Calculated properties

Task: estimate the HSE06 result for monoclinic InGaAlVAs4 in Pm (ε_[100] = +1.6%, uniaxial).
Answer: volume 24.7 Å³/atom

Q: What does PBEsol give for La6MnZnN2 in I4/mmm (-2.4% biaxial strain in the (110) plane)?
A: The volume is 22.5 Å³/atom.

Q: What does r2SCAN give for cubic CsRb2As in Fm-3m?
A: The volume is 39.2 Å³/atom.

Q: What does SevenNet-l3i5 (machine-learned potential) give for rhombohedral ThOsH6 in R-3m?
A: The volume is 9.0 Å³/atom.